First-principles data

C8H12O2 in P-1, no. 2 / r2SCAN+rVV10 shifted to the HSE06 gap / E_onset (direct absorption, α = 1/μm): 7.00 eV / calculated absorption onset energy minus bandgap: 0.26 eV / E_onset (direct absorption, α = 10/μm): 7.28 eV / optical absorption coefficient for vertical transitions at a wavelength of 589 nm: 0.00 per μm / η_max of an ideal 0.5 μm thick solar cell (direct transitions only): 0.0 %
Ni2ScTaO6 in R3, no. 146 / r2SCAN+U shifted to the HSE06 gap / E_onset (direct absorption, α = 1/μm): 4.93 eV / calculated absorption onset energy minus bandgap: 0.24 eV / E_onset (direct absorption, α = 10/μm): 5.18 eV / optical absorption coefficient for vertical transitions at a wavelength of 589 nm: 0.00 per μm / η_max of an ideal 0.5 μm thick solar cell (direct transitions only): 0.0 %
FePS3 in C2/m, no. 12 / r2SCAN+rVV10 shifted to the HSE06 gap / E_onset (direct absorption, α = 1/μm): 2.77 eV / calculated absorption onset energy minus bandgap: 0.11 eV / E_onset (direct absorption, α = 10/μm): 2.81 eV / optical absorption coefficient for vertical transitions at a wavelength of 589 nm: 0.00 per μm / η_max of an ideal 0.5 μm thick solar cell (direct transitions only): 7.2 %
Rb2HCl in R-3m, no. 166 / r2SCAN+rVV10 shifted to the HSE06 gap / E_onset (direct absorption, α = 1/μm): 4.94 eV / calculated absorption onset energy minus bandgap: 0.42 eV / E_onset (direct absorption, α = 10/μm): 5.11 eV / optical absorption coefficient for vertical transitions at a wavelength of 589 nm: 0.00 per μm / η_max of an ideal 0.5 μm thick solar cell (direct transitions only): 0.0 %
C16H16N4O4 in P-1, no. 2 / r2SCAN+rVV10 shifted to the HSE06 gap / E_onset (direct absorption, α = 1/μm): 3.70 eV / calculated absorption onset energy minus bandgap: 0.09 eV / E_onset (direct absorption, α = 10/μm): 4.02 eV / optical absorption coefficient for vertical transitions at a wavelength of 589 nm: 0.00 per μm / η_max of an ideal 0.5 μm thick solar cell (direct transitions only): 0.6 %
RbNaSiF6 in P312, no. 149 / r2SCAN shifted to the HSE06 gap / E_onset (direct absorption, α = 1/μm): 9.70 eV / calculated absorption onset energy minus bandgap: 0.70 eV / E_onset (direct absorption, α = 10/μm): 10.17 eV / optical absorption coefficient for vertical transitions at a wavelength of 589 nm: 0.00 per μm / η_max of an ideal 0.5 μm thick solar cell (direct transitions only): 0.0 %
K2Mn3O7 in P-1 / r2SCAN+U shifted to the HSE06 gap / E_onset (direct absorption, α = 1/μm): 3.46 eV / calculated absorption onset energy minus bandgap: 0.06 eV / E_onset (direct absorption, α = 10/μm): 3.98 eV / optical absorption coefficient for vertical transitions at a wavelength of 589 nm: 0.00 per μm / η_max of an ideal 0.5 μm thick solar cell (direct transitions only): 1.4 %
InAlCl6 in C2 / r2SCAN+rVV10 shifted to the HSE06 gap / E_onset (direct absorption, α = 1/μm): 5.35 eV / calculated absorption onset energy minus bandgap: 0.14 eV / E_onset (direct absorption, α = 10/μm): 5.52 eV / optical absorption coefficient for vertical transitions at a wavelength of 589 nm: 0.00 per μm / η_max of an ideal 0.5 μm thick solar cell (direct transitions only): 0.0 %
La2CdCl8 in C2/m, no. 12 / r2SCAN+rVV10 shifted to the HSE06 gap / E_onset (direct absorption, α = 1/μm): 5.35 eV / calculated absorption onset energy minus bandgap: 0.18 eV / E_onset (direct absorption, α = 10/μm): 5.63 eV / optical absorption coefficient for vertical transitions at a wavelength of 589 nm: 0.00 per μm / η_max of an ideal 0.5 μm thick solar cell (direct transitions only): 0.0 %
Co2O3 in R-3, no. 148 / r2SCAN+U shifted to the HSE06 gap / E_onset (direct absorption, α = 1/μm): 3.33 eV / calculated absorption onset energy minus bandgap: 0.25 eV / E_onset (direct absorption, α = 10/μm): 3.46 eV / optical absorption coefficient for vertical transitions at a wavelength of 589 nm: 0.00 per μm / η_max of an ideal 0.5 μm thick solar cell (direct transitions only): 1.9 %
C18H16Cl2N4O2S2 in P-1, no. 2 / r2SCAN+rVV10 shifted to the HSE06 gap / E_onset (direct absorption, α = 1/μm): 3.45 eV / calculated absorption onset energy minus bandgap: 0.07 eV / E_onset (direct absorption, α = 10/μm): 3.64 eV / optical absorption coefficient for vertical transitions at a wavelength of 589 nm: 0.00 per μm / η_max of an ideal 0.5 μm thick solar cell (direct transitions only): 1.4 %
SrLu2O4 in Pnma, no. 62 / r2SCAN shifted to the HSE06 gap / E_onset (direct absorption, α = 1/μm): 5.94 eV / calculated absorption onset energy minus bandgap: 0.64 eV / E_onset (direct absorption, α = 10/μm): 6.34 eV / optical absorption coefficient for vertical transitions at a wavelength of 589 nm: 0.00 per μm / η_max of an ideal 0.5 μm thick solar cell (direct transitions only): 0.0 %
CsKSrI4 in I4mm, no. 107 / r2SCAN shifted to the HSE06 gap + SOC / E_onset (direct absorption, α = 1/μm): 4.40 eV / calculated absorption onset energy minus bandgap: 0.09 eV / E_onset (direct absorption, α = 10/μm): 5.09 eV / optical absorption coefficient for vertical transitions at a wavelength of 589 nm: 0.00 per μm / η_max of an ideal 0.5 μm thick solar cell (direct transitions only): 0.0 %
CrV6Sb3O24 in R3, no. 146 / r2SCAN+U shifted to the HSE06 gap / E_onset (direct absorption, α = 1/μm): 3.67 eV / calculated absorption onset energy minus bandgap: 0.21 eV / E_onset (direct absorption, α = 10/μm): 4.48 eV / optical absorption coefficient for vertical transitions at a wavelength of 589 nm: 0.00 per μm / η_max of an ideal 0.5 μm thick solar cell (direct transitions only): 0.7 %
LiInSnCl6 in P-31c, no. 163 / r2SCAN+rVV10 shifted to the HSE06 gap / E_onset (direct absorption, α = 1/μm): 3.41 eV / calculated absorption onset energy minus bandgap: 0.14 eV / E_onset (direct absorption, α = 10/μm): 3.57 eV / optical absorption coefficient for vertical transitions at a wavelength of 589 nm: 0.00 per μm / η_max of an ideal 0.5 μm thick solar cell (direct transitions only): 1.6 %
ZnSnO3 in Pnma, no. 62 / r2SCAN shifted to the HSE06 gap / E_onset (direct absorption, α = 1/μm): 3.44 eV / calculated absorption onset energy minus bandgap: 0.35 eV / E_onset (direct absorption, α = 10/μm): 4.24 eV / optical absorption coefficient for vertical transitions at a wavelength of 589 nm: 0.00 per μm / η_max of an ideal 0.5 μm thick solar cell (direct transitions only): 1.6 %